First-principles data

Within HSE, a palladium-on-copper substitution in CuZr2P (Amm2, #38) (1 of 7 replaced) is found to have a substitutional energy of -0.7 eV.
An arsenic-on-selenium substitution in Zn2Hg2SeTe3 (R3m, #160) (1 of 4 replaced) was studied in r2SCAN+SOC (remark: doubtful: it includes the strain energy of another functional's geometry), where its substitutional energy equals 1.3 eV.